[GGA-PBEsol] single N atom adsorbed on Ir(110): dTS(ad–Ir), shortest, lowest-barrier hop = 1.67 Å, elevation above the unadsorbed surface's outermost atom at the activated state of the easiest hop = 1.79 Å, net atomic charge from Bader analysis at the saddle of the easiest hop = -0.48 e, size of the adatom's Hirshfeld spin moment at the activated state of the easiest hop = 0.00 μ_B